At the HSE06 hybrid DFT level, cubic AgCuSb (silver copper antimonide) in #216 shows a near-Fermi-level density of states (DOS, window half-width ≈ 0.2 eV) of 0.294 states/eV per atom and a mean carrier speed at the Fermi energy of 11.62 10⁵ m/s.
At the DFT (PBEsol) level, tetragonal K$_2$Ba$_2$AsP in #115 shows a mean atomic volume of 37 Å³ per atom.
At the r2SCAN meta-GGA level, L21 Co$_2$MnSb shows a magnetic moment of 1.5 Bohr magnetons per atom.
At the DFT (PBEsol) level, cubic Ni$_3$PdSi$_8$ (nickel palladium silicide) in #221 shows a mean atomic volume of 14 Å³ per atom.
At the rVV10 level, Al2InGa in P4/mmm shows a mean atomic volume of 20 Å³ per atom.
At the PBEsol+U+SOC level, Nd3PbN in Pm-3m, cubic shows a near-Fermi-level density of states (DOS, window half-width ≈ 0.2 eV) of 0.616 states/eV per atom, a maximum local spin moment of 2.894 μB and a largest orbital moment magnitude on any atom of 2.035 μB.
At the HISS+SOC level, HfTaNb in Imma shows a near-Fermi-level density of states (DOS, window half-width ≈ 0.2 eV) of 1.349 states/eV per atom.
According to r2SCAN+D4, orthorhombic GaAl$_3$P$_3$Sb in #25 (remark: doubtful) has a static k value of 11.
At the r2SCAN+D3(BJ)-ATM level, tetragonal MgZnBe$_2$Se$_4$ (magnesium zinc beryllium selenide) in #82 shows an average ε$_∞$ of 5.466, a static refractive index n(0) averaged over directions of 2.338 and an optical birefringence (extraordinary minus ordinary) of -0.031.
At the PBEsol+DMFT level, trigonal Y-Pt-Pd-Ga compound Y$_2$Pt$_3$PdGa$_2$ in #156 shows a largest paramagnetic-state d-shell local moment at long times of 0.013 μB, a maximum short-time (τ = 0) d-shell moment of 0.734 μB and a mass enhancement m*/m of 1.002.
At the DFT (PBEsol) level, monoclinic Al-In compound Al$_2$In in #12 shows a density of 4.753 g/cm³, a mean NN distance of 2.878 angstrom, a unit-cell parameter a of 10.63 angstrom, a unit-cell edge length b of 2.992 angstrom, a length of lattice vector c of 3.986 angstrom and a conventional-cell β of 111.5 degrees.
At the SevenNet-l3i5 (machine-learned potential) level, Cs5AuO2Te in P4/mmm shows a mean atomic volume of 40 Å³ per atom.
At the PET-OMAD-S (machine-learned potential) level, In2GaAlAs4 in Cm shows a lowest optical phonon frequency at Γ (imaginary shown as negative) of 42.53 cm-1.
According to r2SCAN meta-GGA, rhombohedral CdGaSbS in #160 (-2.4% biaxial strain in the (11-20) plane) has an E$_{strain}$ of 11.37 meV atom⁻¹ and a mean in-plane stress σ$_∥$ (positive = tensile) of -2.704 GPa.
According to r2SCAN meta-GGA, orthorhombic Al$_4$GaN$_5$ (aluminum gallium nitride) in #71 (-3.6% biaxial strain in the (001) plane) has a lowest optical phonon frequency at Γ (imaginary shown as negative) of 180.6 cm-1, an average ε$_∞$ of 4.979 and a static refractive index n(0) averaged over directions of 2.231.
At the r2SCAN meta-GGA level, hexagonal TiZnGe (titanium zinc germanide) in #187 shows a mean atomic volume of 15 Å³ per atom.
According to DFT (PBEsol), Sr2CaAu3Si6 in C2/m has a mean atomic volume of 21 Å³ per atom.
According to SCAN+rVV10, monoclinic Rb$_4$HClBr$_2$ in #10 has a formation enthalpy of -1.7 eV atom⁻¹.
At the GW (G0W0 from HSE06) level, GaO in Immm (at 2 GPa) shows a calculated lowest direct band-gap energy E$_{dir}$ of 4.160 eV.
At the r2SCAN meta-GGA level, cubic Li-Ta-Ir-Ga compound LiTaIrGa in #216 (on the lattice of LiTaIrAl) shows a mean NN distance of 2.654 angstrom and an average Ga-site bond length (8 nearest neighbors) of 2.654 angstrom.
At the r2SCAN+D3(BJ)-ATM level, tetragonal Ga$_5$N$_2$As$_3$ in #119 shows a mean atomic volume of 17 Å³ per atom.
According to DFT (PBEsol), C49 HfSi$_2$ in #63 (+1.5% biaxial strain in the (010) plane) has a lowest optical phonon frequency at Γ (imaginary shown as negative) of 108.5 cm-1.
According to HSE06+D3, Sb2S2Se in R-3m (at 1 GPa) has a mean atomic volume of 25 Å³ per atom.
According to DFT (PBEsol), cubic PdGe (palladium germanide) in #198 has a formation enthalpy of -0.4 eV atom⁻¹.